Simulation summary

[GFN1-xTB (tight binding)] ordered In0.2Al0.8P [Imm2, no. 44], [100]–[001] shear strain: +6.75%: strain energy per atom = 14.20 meV per atom, shear stress component = 3.005 GPa
[PET-MAD-S 1.6 (machine-learned potential)] T′-lanthanum cuprate [I4/mmm, no. 139], under biaxial strain of +2% in the (110) plane: strain energy per atom = 9.268 meV per atom, mean in-plane stress (negative in compression) = 5.122 GPa
[DFT-r2SCAN] ordered Ga0.5Al0.5BN2 [Amm2, no. 38], under biaxial strain of -1.6% in the (001) plane: strain energy per atom = 7.131 meV per atom, mean in-plane stress (negative in compression) = -8.454 GPa
[GFN1-xTB (tight binding)] B4P3Sb [Amm2, no. 38], +1.5% [100] uniaxial strain: strain energy per atom = 2.576 meV per atom, longitudinal stress in uniaxial tension (+) or compression (−) = 4.158 GPa
[PET-MAD-S 1.6 (machine-learned potential)] zinc-blende ZnS [F-43m, no. 216], under biaxial strain of +2% in the (110) plane: strain energy per atom = 6.825 meV per atom, mean in-plane stress (negative in compression) = 2.764 GPa
[MEAM (force field)] MoPd4 [R-3m, no. 166], under biaxial strain of -0.75% in the (0001) plane: strain energy per atom = 1.519 meV per atom, mean in-plane stress (negative in compression) = -2.220 GPa
[BLYP] wurtzite magnesium selenide [P63mc, no. 186], under biaxial strain of -3% in the (10-10) plane: strain energy per atom = 11.01 meV per atom, mean in-plane stress (negative in compression) = -2.110 GPa
[DFT-r2SCAN] ordered PbSe0.2Te0.8 [C2/m, no. 12], under biaxial strain of +1% in the (010) plane: strain energy per atom = 1.721 meV per atom, mean in-plane stress (negative in compression) = 0.809 GPa
[PET-OMAD-S (machine-learned potential)] RuSn2 [I4/mcm, no. 140], under biaxial strain of +2% in the (110) plane: strain energy per atom = 9.866 meV per atom, mean in-plane stress (negative in compression) = 3.986 GPa
[DFT-PBEsol] Ag2AsS3 [Imm2], -4.5% biaxial strain in the (100) plane, other dimensions held: strain energy per atom = 33.67 meV per atom, mean in-plane stress (negative in compression) = -6.035 GPa
[MACE-MPA-0+D3(BJ) (machine-learned potential)] t-selenium, under biaxial strain of +0.8% in the (11-20) plane: strain energy per atom = 0.410 meV per atom, mean in-plane stress (negative in compression) = 0.284 GPa
[Tersoff (force field)] wurtzite ZnO [P63mc], -0.8% biaxial strain in the (10-10) plane: strain energy per atom = 0.897 meV per atom, mean in-plane stress (negative in compression) = -1.504 GPa
[PET-MAD-S 1.6 (machine-learned potential)] calcium metagermanate perovskite [Pnma, no. 62], under biaxial strain of -1.5% in the (100) plane: strain energy per atom = 6.213 meV per atom, mean in-plane stress (negative in compression) = -6.514 GPa
[rev-vdW-DF2] ZrSnPtS6 [P3m1, no. 156], [11-20]–[1-100] shear strain: +0.75%: strain energy per atom = 0.214 meV per atom, shear stress component = 0.428 GPa
[WC] AuBiS2 [R-3m, no. 166], under biaxial strain of -1.5% in the (0001) plane: strain energy per atom = 1.802 meV per atom, mean in-plane stress (negative in compression) = -0.677 GPa
[DFT-r2SCAN] Tl3In2Cl2Br3 [Cm, no. 8], under biaxial strain of -2.4% in the (001) plane: strain energy per atom = 2.503 meV per atom, mean in-plane stress (negative in compression) = -0.468 GPa
[r²SCAN+D3(BJ)-ATM] LuCuO2 [R-3m], +1% biaxial strain in the (10-10) plane: strain energy per atom = 2.607 meV per atom, mean in-plane stress (negative in compression) = 2.879 GPa
[MACE-MPA-0 (machine-learned potential)] In5NP2As2 [R3m], -0.8% biaxial strain in the (0001) plane: strain energy per atom = 1.284 meV per atom, mean in-plane stress (negative in compression) = -1.015 GPa
[DFT-PBEsol] quartz (silica) [P3221, no. 154], [1-100]–[0001] shear strain: +4.5%: strain energy per atom = 4.551 meV per atom, shear stress component = 2.565 GPa
[DFT-PBEsol] Ba2CuO2F [R-3m, no. 166], under biaxial strain of -1% in the (0001) plane: strain energy per atom = 1.032 meV per atom, mean in-plane stress (negative in compression) = -0.791 GPa
[PET-MAD-S 1.6 (machine-learned potential)] TaWGeSi3 [P4mm, no. 99], under biaxial strain of -1.6% in the (100) plane: strain energy per atom = 9.178 meV per atom, mean in-plane stress (negative in compression) = -6.671 GPa
[DFT-r2SCAN] ordered Sc0.75Ga0.25N [Cmmm, no. 65], under biaxial strain of -0.5% in the (010) plane: strain energy per atom = 0.743 meV per atom, mean in-plane stress (negative in compression) = -1.992 GPa
[vdW-DF3-opt1] ordered LiCl0.5I0.5 [I-42d, no. 122], under biaxial strain of -3% in the (001) plane: strain energy per atom = 2.995 meV per atom, mean in-plane stress (negative in compression) = -0.634 GPa
[DFT (LDA)] Cd3Zn3S2Te4 [P3m1, no. 156], [1-100]–[0001] shear strain: +3.38%: strain energy per atom = 1.497 meV per atom, shear stress component = 0.523 GPa